Simulation summary

Within r2SCAN+rVV10, a surface O atom (bonded to H and 2 Zn; accepting an H bond from O; 0.2 Å above the adsorbate-free surface's top heavy atom) beside reacted ZnEt2 (split into C2H5Zn (on O) and C2H5 (on Zn)) on (0001)-oriented wurtzite-phase ZnO, surface-hydroxylated to 5.6 bridging OH groups/nm² (coverage = 0.92/nm2) (remark: the slab has an unscreened polarization field; other products may be lower) is found to have a length of the O–H bond of 0.96 Å, a length of the O–Zn bond of 2.06 Å and a H···acceptor distance of the hydrogen bond accepted from O of 1.97 Å.

A gain peak (mostly the O-H stretch of hydrogen-bonded OH bonded to two Hf) in the infrared difference spectrum (after less before, reacting groups only, field normal to the surface, 20 cm-1 line width) of the step O-H* + SiH3(NSi2H6) → O-SiH3* + disilazane on HfO2(-111) (monoclinic, hydroxylated, terminal OH 2.3/nm², bridging OH 2.3/nm²) (A_cell = 1.3 nm²) was studied in r2SCAN+rVV10 (remark: not checked against measurements; the product may have lower forms), where its per-cell gain in infrared absorption intensity, given as that of one equally tall line equals 28 km/mol.

An ordered monolayer of the sulfonic acid C4H10O3S (R-SO3H → RSO3* + ½ H2, R = butyl) on bare TiN(100) (3.2 molecules per nm², 2 per cell) was studied in r2SCAN+rVV10 on rev-vdW-DF2 geometries (remark: this kind of calculation missed its lab check; such changes were mostly too negative), where its work function change upon coating equals 1.00 eV.

layered hexagonal (held flat) AlN with Ca on 25% of the cation sites and Ge on 25% of the cation sites (stress-free, one quasi-random Al24Ca12Ge12N48 cell) was studied in r2SCAN+rVV10, where its effective coordination number of Al equals 4.2, its d_mean(Al), bond length equals 1.957 Å, its effective coordination number of Ca equals 4.8, its d_mean(Ca), bond length equals 2.282 Å, its effective coordination number of Ge equals 3.8 and its d_mean(Ge), bond length equals 1.911 Å.

An Al atom (bonded to 4 O at 1.75 to 1.84 Å; 2.2 Å from the defect's centre; 4.1 Å into the amorphous Al2O3 from the interface at the Ga face (0001) of Al0.25Ga0.75N) at an O vacancy (charge +2; 3.6 Å into the amorphous Al2O3 from the interface at the Ga face (0001) of Al0.25Ga0.75N) in a stack of Al2O3 on Al0.25Ga0.75N(0001) was studied in r2SCAN ΔSCF on HSE06 geometries (remark: atoms' shifts narrowly missed their lab check; one small model of the interface; the glass has partly ordered; includes a wider rearrangement of the stack; the frozen core made Al's shifts 12% off in test molecules; includes this model's interface dipole), where its Al 2p CLS vs. the mean BE in the defect-free Al0.25Ga0.75N interior equals 2.62 eV.

Within r²SCAN, amorphous SiOₓ (x = 1.75) containing one interstitial In atom (charge state q = +1, arithmetic mean over cells) (remark: not checked against measurements; the glass is a bond-switching model) is found to have an activation barrier for moving 10 Å from the ground-state site of 1.11 eV.

The point defect Gd_Al in ordered AlSb0.5As0.5 (P-4m2, no. 115) (alloy with ordered site occupancies) was studied in DD-RSH-CAM, where its single stable charge state of the dopant equals 0.00 e.

COOH_ad on the ruthenium (10-15) facet already bearing Cp ligands at a surface density of 1.8 nm⁻² (lateral cell area: 1.69 nm²) was studied in rev-vdW-DF2, where its d(O_ads–Ru_surf), shortest equals 2.13 Å, its d(C_ads–Ru_surf), shortest equals 2.03 Å, its max. O-C bond length (adsorbate) equals 1.35 Å and its O–H bond length in the adsorbate equals 0.99 Å.

Within HSE, the S_C-S_C associate in diamond (carbon) (ground-state configuration in each charge state) is found to have a change in charged-state formation energy at E_F = VBM, q = +2, hydrostatic ΔV/V = -1.5% of 771 meV, a change in charged-state formation energy at E_F = VBM, q = +2, hydrostatic ΔV/V = +1.5% of -753 meV, a change in defect formation energy at -2% biaxial strain in the (001) plane, most favorable orientation, charge state +2, Fermi level at the VBM of 2077 meV, a change in defect formation energy at +2% biaxial strain in the (001) plane, most favorable orientation, charge state +2, Fermi level at the VBM of -1283 meV, an E_form(ε = -1%) − E_form(ε = 0), uniaxial σ ∥ [110], q = +2, E_F = E_V, lowest-energy orientation of 513 meV and an E_form(ε = +1%) − E_form(ε = 0), uniaxial σ ∥ [110], q = +2, E_F = E_V, lowest-energy orientation of -362 meV.

The Rh_Cu–F_Cu defect pair in Cu (copper) (Fm-3m, no. 225) (supercell of 108 sites, pair 2.97 Å apart on sites 2.53 Å apart, no host atom adjacent to both) was studied in r²SCAN, where its relaxation volume change ΔV_rel on pairing equals 0.2 Å³, its greatest distance moved by a host atom equals 0.09 Å, its Bader charge on Rh equals -0.38 e, its closest Rh-Cu contact equals 2.55 Å, its offset Δr(Rh) from the lattice site equals 0.04 Å and its Bader charge on F equals -0.75 e.

Within HSE, a single germanium vacancy near the boundary between SiO2 and (001) Si0.5Ge0.5 pseudomorphically strained to silicon (9.1 angstroms inside the Si0.5Ge0.5 from interface 2, at a site with 2 Ge and 2 Si bonds) (remark: one site in one model; one charge is only metastable; this method missed its lab check) is found to have a vertical trap level above E_V of Si0.5Ge0.5, charge state +1 → 0 of -0.12 eV, a reorganization energy in the final charge state, q = +1 → 0 of 0.23 eV and a configuration coordinate displacement ΔQ for the +1/0 transition of 6.9 amu^½ Å.

CHOH on CH2CHCH2-precovered Rh(211) (2.8 CH2CHCH2/nm²) (lateral cell area: 1.07 nm²) was studied in r2SCAN+rVV10//rev-vdW-DF2 (remark: the same calculation in rev-vdW-DF2 missed its lab check on clean surfaces; the slab's lower magnetic state isn't used), where its formation energy referenced to gas-phase CH4, H2O and H2 equals 1.22 eV.

SiHCl2 adsorbed on Si-terminated IrSi(011) (axes b < a < c) precovered with 7.6 Si per nm² (1.57 nm² cell) was studied in optB88-vdW//rev-vdW-DF2 (remark: the same calculation in rev-vdW-DF2 missed its lab check on clean surfaces; a pose with a barely broken bond is lower; an adsorbed state may be short-lived), where its formation energy referenced to gas-phase HCl, SiH4 and H2 equals -2.61 eV and its shift in adsorption energy vs. the clean surface (positive if weaker) equals 0.61 eV.

The reaction Ga* + DME(g) → Ga(DME)* (DME = 1,2-dimethoxyethane) at a top Ga atom (originally bonded to 5 F) on GaF3(01-12) surface at its five-coordinated site (A = 2.01 nm² per surface cell) was studied in ωB97M-V//r2SCAN+rVV10 (remark: not checked against measurements), where its ligand uptake energy (negative = exothermic) equals -2.12 eV.

A Ga atom (bonded to 4 O at 1.81 to 1.93 Å) in amorphous In-Ga-O with In:Ga = 1:5 (undefected host, quenched structure no. 3) was studied in r²SCAN (remark: such values missed their lab check; a learned potential made the glass), where its ⁷¹Ga NMR quadrupolar coupling parameter C_Q equals -23.7 MHz and its electric field gradient asymmetry parameter equals 0.40.

Within transition-state theory on r2SCAN+rVV10, an isolated Bi adatom on Zn(0001) (remark: this method missed its lab check on barriers) is found to have an adatom hop rate per path along the easy diffusion direction at 25 °C of 2.4e+10 s⁻¹ and an adatom hop rate per path along the easy diffusion direction at 100 °C of 5.5e+10 s⁻¹.

The etch step (*O)3Si(OH) + HF(g) + H2O(g) → (*O)3SiF + H2O(g) + H2O(g) (HF replacing OH, with H2O as the proton's relay) on hydroxylated α-cristobalite SiO2(101) surface with a single-silanol density of 4.9 OH/nm² (A = 1.63 nm² per surface cell) was studied in rev-vdW-DF2//r2SCAN+rVV10 (remark: r2SCAN+rVV10 missed its lab check on barriers; a lower path may exist), where its intrinsic barrier from the adsorbed state equals 1.21 eV, its E_TS − E_separated reactants equals -0.16 eV, its reverse reaction barrier with the products still adsorbed equals 1.19 eV and its maximum energy climb along the path through desorption, from any state to a later one equals 1.21 eV.

interstitial H in amorphous InGaZnO4 (cooled at 270 K/ps) (168-atom sample no. 8) was studied in HISS + transition-state theory with r2SCAN prefactors (remark: a learned potential made the glass; the activation energy is too high, to judge by measurements), where its Arrhenius activation energy of the defect diffusivity (q = +1, 100–400 °C) equals 0.98 eV and its Arrhenius pre-exponential of the diffusivity as log10(D_0 in cm²/s), q = +1, T = 100–400 °C equals -2.2.

Within HSE, the V_Si-F_O associate in ZrSiO4 (zirconium silicate) (I4_1/amd, no. 141) (ground-state configuration in each charge state) (remark: not checked against measurements) is found to have a (0/3-) transition level above the valence band of 2.69 eV, a pressure coefficient of ε(0/-3) − E_V of 14 meV/GPa and a pressure coefficient of the (0/-3) transition level relative to the conduction band, as depth below the CBM of 13 meV/GPa.

Within PBEsol on HSE06 geometries, the H_i-Al_Mg associate in MgO (magnesium oxide) (Fm-3m, no. 225) (charge +1, spin 1/2, about Cs symmetry, nucleus: O with 1 Al at 1.89 Å, 1 H at 1.98 Å and 5 Mg at 2.07 to 2.43 Å, 1.98 Å from the atom with the most spin) (remark: this charge is never the stable one) is found to have a ¹⁷O hyperfine coupling (A_xx + A_yy + A_zz)/3 of -84.6 MHz, an anisotropic part b of the ¹⁷O hyperfine interaction (A∥ = a_iso + 2b) of -16.5 MHz, an e²qQ/h for ¹⁷O of -1.40 MHz and a net spin within the atom's Voronoi cell of 0.103 electrons.

The etch step (*Ge)SiH2(OH) → *GeH + SiH(OH)(g) (SiH(OH) leaving) on (111) surface of germanium with every outermost atom terminated by a single hydrogen atom (1.25 nm² slab model) was studied in HSE06-D3(BJ)//r2SCAN+rVV10 (remark: r2SCAN+rVV10 missed its lab check on desorption), where its ΔE for the reaction giving separated products equals 2.59 eV.

Within r2SCAN+rVV10, the band of the antisymmetric Zr-O stretch of OH bonded to two Zr (2 modes per cell) at the reacting site after the step O-H* + MoO2Cl2 → O-MoO2Cl* + HCl on hydroxylated monoclinic ZrO2(001), with 7.5 bridging OH per nm² (1.1 nm² cell) (remark: the product may have lower forms) is found to have a d_avg of the bonds involved in the stretching mode of 2.109 Å and a Cartesian force constant of the bonded pair projected onto the bond axis of 6.2 eV/Å².

Within r2SCAN+rVV10, the etch step HF(g) → F (on 1 W) + H (on 1 N) (HF splitting its H-F bond, starting over W and N) on bare tetragonal W2N(001), of the β-Mo2N type (A = 1.46 nm² per surface cell) (remark: the surface is metastable, as it has a lower form) is found to have a F-H separation at the saddle point (bond broken in the reaction) of 1.10 Å and a lower-bound estimate of the imaginary harmonic frequency at the transition state of 691 1/cm.

Within r²SCAN, the point defect Nb_Y in rhombohedral yttrium oxyfluoride (R-3m, no. 166) (remark: the spin is unsure) is found to have an unpaired electron number in the q = +2 state of 0.0, an unpaired electron number in the q = +1 state of 1, an unpaired electron number in the q = 0 state of 2, a Nb local moment for q = +1 (PAW sphere) of 0.78 Bohr magnetons and a Nb local moment for q = 0 (PAW sphere) of 1.53 Bohr magnetons.

Within r²SCAN, one additional C atom incorporated in an amorphous WN matrix (one amorphous cell, bottleneck saddle of the minimum-barrier percolation path, N 1.37 Å, W 2.01 Å, W 2.02 Å, W 2.32 Å nearby, zero-point energy excluded) (remark: not checked against measurements; a lower path may have been missed; for H in metallic glasses such barriers are mostly above the measured ones; a learned potential made the glass) is found to have an activation energy for carbon permeation per atom, relative to diamond of 3.64 eV.

Within GGA-PBEsol, polar Pca2₁ Hf0.5Zr0.5O2 containing Gd on 12.5% of cation sites together with compensating O-site vacancies on 3.12% of O sites ((111)-oriented film at +2% epitaxial strain, biaxial, one Hf14Zr14Gd4O62 special quasirandom structure, uniform switching through the Pbcm phase, oxygen ions passing through the cation planes) (remark: the same calculation in r2SCAN+rVV10 missed its lab check; the polar phase is strongly distorted; real films switch at far lower fields) is found to have a theoretical intrinsic coercivity from the steepest slope of the polarization-reversal path, forward of 21.5 MV/cm and an E_c,int from the path's maximum slope, backward direction of 30.8 MV/cm.

an isolated F adatom on Re(0001) was studied in GGA-PBEsol (remark: not checked against measurements), where its E_ad, free-atom reference (negative for exothermic adsorption) equals -4.647 eV.

Co substituting for Ir at the Σ3 (111)[1-10] symmetric tilt grain boundary in IrAl with the CsCl structure (A = 0.62 nm² per solute) was studied in RPBE (remark: not checked against measurements), where its E_seg at the most stable segregation site, relative to a substitutional site in bulk IrAl (negative if bound) equals 0.25 eV.

The point defect Ag_Si in 3C-silicon carbide (F-43m, no. 216) (total magnetic moment 2 μB for q = -1 and 1 μB for q = -2) was studied in HSE (remark: the spin is unsure), where its configuration coordinate displacement ΔQ for the -1/-2 transition equals 0.72 amu^½ Å and its maximum displacement of any atom between the q = -1 and q = -2 geometries equals 0.04 Å.

Within LAK on r2SCAN geometries, Si3Ge:N (P-4m2, [N] = 1.9×10²⁰ cm⁻³, 1.56% of Ge sites) (ordered alloy, periodic neutral dopants, undoped r2SCAN lattice, site symmetry m, no SOC) (remark: not checked against measurements; another form is close in energy, and other methods may prefer it) is found to have a dopant-induced VB edge shift (host-core reference) of -0.004 eV, an unfolded spectral weight of the valence band maximum of 92 %, a N contribution to the valence band maximum of 0.5 %, an energy of the minority-spin valence band edge relative to the majority-spin edge of -0.011 eV, a conduction-band shift ΔE_c relative to the undoped crystal, aligned at the host cores of -0.017 eV and a remaining spectral weight at the bottom of the conduction band of 75 %.

Within optB88-vdW//rev-vdW-DF2, the reaction AlH(CH3)2* → Al(CH3)2* + H* on Al-terminated γ-TiAl(110) precovered with 17.5 F per nm² (lateral cell area: 1.37 nm²) (remark: the same calculation in rev-vdW-DF2 missed its lab check on clean surfaces' barriers; the layer has a lower arrangement that the search missed; the barrier may be too high, as the path starts above the reactants' lowest state; the surface itself rearranges; the layer rearranges into a higher form than its reference, and a lower one may exist; the search may have missed a lower arrangement of the layer; may include a further rebuilding of the surface; any barrier to entering the layer is left out) is found to have an apparent activation energy relative to the gas-phase reactant of -0.28 eV.

Within r2SCAN with HSE06 band edges, the point defect Sb_Zn in ordered Mg0.125Zn0.875Se (F-43m, no. 216) (ordered-alloy cell, site 4b, Se coordination number 4, mean interatomic distance to these Se atoms 2.47 Å) (remark: a charge may not be stable) is found to have a lowest thermodynamically stable charge state of -1 e.